First-principles data

PBE+SOC run on SnGeC2, sheet (remark: doubtful: it includes the strain energy of another functional's geometry) finished: energy of mixing from GeC and SnC as such sheets = 46.26 meV/atom
DFT (r2SCAN) run on CoPtGeSi (Pmn21) finished: volume = 14.0 Å³/atom
DFT (PBEsol) run on Ga7AlN2P6 (Cm), Si substituting for N (next to 3 Al and 1 Ga), 1 in 6 (remark: doubtful: the moment doesn't fit the electron count, so bands are partly filled on this k-mesh) finished: net spin moment of the cell = 0.856 μB, largest spin moment on one atom = 0.261 μB
DFT (PBEsol) run on TiNbSi4 (P2_1/m), (010) surface plane, 3.6 Å film finished: surface energy = 1.87 J/m2
PET-MAD-S 1.6 (machine-learned potential) run on Nb5VSn2 (P-4m2) finished: shear modulus (Hill average) = 52.76 GPa, Young's modulus (Hill average) = 140.4 GPa, highest zone-centre vibration of the computed cell = 220.4 cm⁻¹, energy of mixing from V3Sn and Nb3Sn in the Pm-3n structure = 23.81 meV/atom, Poisson's ratio (Hill average) = 0.331, longitudinal speed of sound in a polycrystal = 4.918 km/s
hybrid DFT (HSE06) run on rutile-type ZrO2, (100) surface plane, 9.7 Å film finished: ionization energy = 8.65 eV
PBE+D3(BJ) run on Bi2Sb2S3Te3 (C2/m) finished: volume = 28.9 Å³/atom
SevenNet-l3i5 (machine-learned potential) run on Ga3PO7 (R3m), neutral gallium-site vacancy (VGa), 33-atom cell, from the pure elements finished: defect formation energy = 9.52 eV
PBE0@PBE run on In2SeS (Cm), freestanding sheet, 2 layers (remark: doubtful) finished: electron affinity = 4.06 eV
RPBE run on Sn5SiGe6 (P3m1), neutral germanium-site vacancy (VGe) (site 4 of 6), 36-atom cell finished: net spin moment of the cell = 0.005 μB, largest spin moment on one atom = 0.000 μB
LDA (VWN) run on TiCrC2 (R-3m) finished: density of states within about 0.4 eV of the Fermi level = 0.559 states/eV per atom
PBE+D3(BJ) run on Sc2BiSbSe4Te2 (Cm) finished: volume = 26.5 Å³/atom